DFT results

| crystal | theory | C–C separation in the transition state of the bond undergoing scission [Å] | magnitude of the TS imaginary frequency with the slab atoms held fixed [cm^-1] | net atomic Bader charges summed over the adsorbate in the transition state [e] | change in forward activation energy on including zero-point energy [eV] |
|---|---|---|---|---|---|
| the reaction cyclo[C(CC)CCCCHCH]* → CCHCHC(CC)CC* on Ru(10-11) | rev-vdW-DF2 | 1.93 | 533 | -1.77 | -0.10 |